According to SOGGA, a (0 0 1)-oriented surface of NiRhY4 in C2/c (10.1-Å-thick slab) has a theoretical band gap of 0.00 eV. At the HSE06 level, a (10-10)-oriented surface of Mn4NbZr in P-3m1 (12.5-Å-thick slab) shows a theoretical band gap of 0.00 eV.